DFT results

Within r²SCAN+rVV10, tetragonal Cu₂HgPbS₄ (I4̄2m) (+2% (001) biaxial strain) is found to have a V/N of 22.1 Å³/atom.
rhombohedral AsB₃Bi₄In₂ (R3m) was studied in r2SCAN, where its enthalpy of formation equals 0.48 eV per atom.
Within PET-MAD-S 1.6 (machine-learned potential), Cd2Zn3S3Te2 (R3m) is found to have an isotropic shear modulus μ (Hill approximation) of 21.48 GPa, an E_VRH of 56.91 GPa, an elastic stiffness coefficient c11 of 80.94 GPa, an elastic stiffness coefficient c12 of 39.41 GPa, an elastic stiffness coefficient c13 of 35.31 GPa and an elastic stiffness coefficient c33 of 107.3 GPa.
rhombohedral C₂N₂VZr₃ (R3̄m) was studied in PBEsol (remark: not the ground state; doubtful), where its min. optical phonon freq. at Γ (imag. as negative) equals 131.0 cm-1.
Within PBEsol, tetragonal CdPb₄Se₅ (I4/m) is found to have a highest phonon frequency at q = 0 for the cell used in the calculation of 141.7 cm-1.
Mg4SO3 (Amm2) was studied in r²SCAN+D3(BJ), where its highest phonon frequency at q = 0 for the cell used in the calculation equals 608.1 cm-1 and its enthalpy of mixing ΔH_mix from the P42/mnm end members MgS and MgO equals 121.6 meV per atom.
Within SCAN+rVV10, monoclinic BeSe₂ (C2/m) is found to have an enthalpy of formation of -0.26 eV per atom.
tetragonal CdNaRbS₄Sn (I4̄) was studied in HSE06, where its V/N equals 28.1 Å³/atom.